Computed values

Zn2TaN3 (Imm2) was studied in r2SCAN meta-GGA, where its net magnetization equals 0.00 μB/atom. Within r2SCAN meta-GGA, Fe$_2$Ga$_3$N$_5$ (Imm2) (temperature: 300) is found to have a proportion of heat-carrying phonon scattering due to four-phonon interactions in an r2SCAN BTE calculation at 300 K of 5.2 % and a Λ at κ$_{cum}$/κ$_L$ = 0.5 (r2SCAN phonon BTE, 300 K) of 245.0 nm. Rb$_2$Pt$_3$S$_4$ (Fmmm) (temperature: 300) was studied in r2SCAN meta-GGA, where its κ$_{ph}$ ∥ c (300 K, BTE, r2SCAN) equals 0.36 W/(m·K). LiRu$_2$Si (Fm$\bar{3}$m) (spin-orbit: if heavy) was studied in anisotropic Eliashberg theory in r²SCAN, where its r2SCAN superconducting critical temperature from the anisotropic Eliashberg equations with any spin–orbit coupling (SOC) correction applied equals 6.4 K. RaSiO$_3$ (P6$_3$/mmc) (temperature: 300, mass of: Si, mass: 58.7) was studied in Boltzmann equation in r²SCAN, with Si's mass set to 58.7, where its relative coherence contribution to the lattice thermal conductivity at 300 K (BTE, r2SCAN, one element's mass changed) equals 1.53 %, its four-phonon scattering fraction for heat-carrying modes at 300 K from the Boltzmann transport equation with r2SCAN and an altered atomic mass for one element equals 10.9 %, its phonon MFP at 50% κ$_L$ accumulation at 300 K from the r2SCAN BTE with the atomic mass of one element modified equals 24.8 nm, its a-axis lattice thermal conductivity κ$_{lat}$ at 300 K with mass substitution on one element (r2SCAN, phonon BTE) equals 4.49 W/(m·K), its κ$_L$ along b at 300 K (r2SCAN, phonon BTE, modified mass for one element) equals 4.49 W/(m·K) and its lattice thermal conductivity along the c axis at 300 K (BTE, r2SCAN, one element's mass modified) equals 33.62 W/(m·K). CaHo$_6$FeNi$_8$Sb$_8$ (F$\bar{4}$3m) was studied in r2SCAN meta-GGA (remark: 4f levels left out), where its calculated bandgap energy equals 0.00 eV. Within r²SCAN+DMFT at 600 K with no U on the anions, paramagnetic, from the conductivity under 0.5 eV, Ca$_2$Ti$_3$N$_5$ (R$\bar{3}$m) (double counting: following, bands: r2scan, kelvin: 600, wavelength: 5000) is found to have a DMFT plasma frequency from the optical conductivity below 0.5 eV of 2.72 eV. Within r²SCAN+rVV10, GeSe$_2$ (I4$_1$/a) is found to have a cell volume per atom of 28.8 Å³ per atom. WB$_6$O$_{12}$ (R$\bar{3}$) (temperature: 300) was studied in r2SCAN meta-GGA, where its κ$_{ph}$ ∥ c (300 K, BTE, r2SCAN) equals 3.52 W/(m·K). Within PBEsol, with HSE06's band energies, chalcopyrite ZnSiSb$_2$ (carriers: electrons) is found to have an abs(S) at n$_e$ = 10¹⁸ cm⁻³ (same model) of 330 μV/K and a conduction-band density-of-states mass from the HSE06 band structure of 0.56 mₑ. Within r2SCAN meta-GGA, chalcopyrite ZnSiN$_2$ (temperature: 300) is found to have a lattice thermal conductivity along the most conductive direction at 300 K (BTE, r2SCAN) of 57.77 W/(m·K), an average lattice thermal conductivity κ$_L$ at 300 K without isotope scattering (Boltzmann transport equation, r2SCAN) of 56.50 W/(m·K), a proportion of heat-carrying phonon scattering due to four-phonon interactions in an r2SCAN BTE calculation at 300 K of 3.9 %, a Λ at κ$_{cum}$/κ$_L$ = 0.5 (r2SCAN phonon BTE, 300 K) of 631.7 nm, a lattice thermal conductivity along the a axis at 300 K from the Boltzmann transport equation with r2SCAN of 52.08 W/(m·K) and a BTE-calculated b-direction phonon thermal conductivity κ$_{ph}$ at 300 K in r2SCAN of 52.08 W/(m·K). Hf$_2$ZrGeO$_8$ (I$\bar{4}$2m) was studied in r2SCAN meta-GGA, where its ρ$_{calc}$ equals 8.25 g cm⁻³, its decomposition energy ΔE$_d$ (compound minus competing phases) equals 11 meV atom⁻¹ and its cohesive energy of the solid equals 7.04 eV per atom. A (100)-oriented surface of Mg$_2$AlF$_7$ (C2/m) was studied in r2SCAN meta-GGA, where its surface energy σ equals 0.37 J m-2. VPS3 (C2/m) (temperature: 300) was studied in Boltzmann equation in r²SCAN+rVV10, where its r2SCAN BTE mode-averaged phonon linewidth normalized by frequency at 300 K equals 0.43 % and its proportion of κ$_L$ due to wave-like phonon tunnelling at 300 K (Boltzmann equation, r2SCAN) equals 0.66 %. Within r²SCAN+rVV10, the (111) surface of CdHfN2 (I-42d) (remark: may be polar) is found to have a surface energy σ of 2.16 J m-2. Within r²SCAN+rVV10, orthorhombic CdZnInOF5 (Cmmm) (remark: or more) is found to have a maximum eigenvalue of the hole effective-mass tensor of 50 mₑ.